First-principles data

Formula & Symmetry & Case & Method & Remark & Result \\
\hline
Re2FeB6 & P63/mmc & - & r²SCAN & the magnetic order is undecided & largest site-resolved magnetic moment 0.94 μ_B; saturation magnetisation μ_0M_s 0.12 T; absolute DOS spin polarization at E$_{F}$ 8 %; lowest energy among non-FM spin configurations, referenced to FM 0.0 meV per magnetic atom \\
V$_{3}$Cr$_{2}$GaSn$_{2}$ intermetallic & I4/m, no. 87 & - & r²SCAN & - & cell volume per atom 16.4 A^3/atom \\
LaNbO (lanthanum niobium oxide) & P4/nmm, no. 129 & - & r²SCAN & - & formation enthalpy -1.97 eV atom⁻¹ \\
CaMnAl$_{2}$O$_{6}$ (calcium manganese aluminum oxide) & C2/m, no. 12 & - & r²SCAN+U & - & magnetic moment per atom 0.00 Bohr magnetons per atom \\
Ca$_{3}$LaGaSb$_{4}$ (calcium lanthanum gallium antimonide) & P2$_{1}$/m, no. 11 & - & r²SCAN & - & mass density 4.86 g cm⁻³; energy above the lowest-energy combination of other phases 34 meV/atom; atomization energy per atom 3.66 eV atom⁻¹ \\
FePd$_{6}$AlB (iron palladium aluminum boride) & P4/n, no. 85 & - & r²SCAN & - & bulk modulus 179 GPa \\
ZrGe$_{7}$ (zirconium germanide) & R$\bar{3}$m, no. 166 & - & r²SCAN & - & magnetic moment per atom 0.00 Bohr magnetons per atom \\
La$_{5}$Cu$_{4}$GaAl$_{15}$ intermetallic & P1, no. 1 & - & r²SCAN & - & cell volume per atom 19.8 A^3/atom \\
ScZr$_{3}$N$_{5}$ (scandium zirconium nitride) & P2$_{1}$/m, no. 11 & without spin polarization & r²SCAN & - & mass density 5.49 g cm⁻³; atomization energy per atom 6.80 eV atom⁻¹ \\
Ba$_{2}$PF & C2/m, no. 12 & - & r²SCAN & - & mass density 4.55 g cm⁻³; energy above the lowest-energy combination of other phases 11 meV/atom; atomization energy per atom 4.42 eV atom⁻¹ \\
LaTi$_{4}$Sb$_{12}$ (lanthanum titanium antimonide) & Im$\bar{3}$, no. 204 & - & r²SCAN & - & mass density 6.35 g cm⁻³; energy above the lowest-energy combination of other phases 202 meV/atom; atomization energy per atom 3.41 eV atom⁻¹; DOS at the Fermi level 0.72 per eV per atom \\
LiYbAlF$_{6}$ (lithium ytterbium aluminum fluoride) & P$\bar{3}$1c, no. 163 & - & r²SCAN & - & formation enthalpy -3.79 eV atom⁻¹ \\
nickel(IV) oxide (NiO$_{2}$) & Pa$\bar{3}$, no. 205 & - & r²SCAN+U & - & magnetic moment per atom 0.00 Bohr magnetons per atom \\
Ag$_{3}$Ge$_{2}$ (silver germanide) & Cmcm, no. 63 & - & r²SCAN & - & formation enthalpy 0.26 eV atom⁻¹ \\
YNi2Au3 & Cm & - & r²SCAN & - & cell volume per atom 16.5 A^3/atom \\
CaGeTe$_{2}$ & Pm, no. 6 & - & HSE06 & - & theoretical energy gap 1.32 eV \\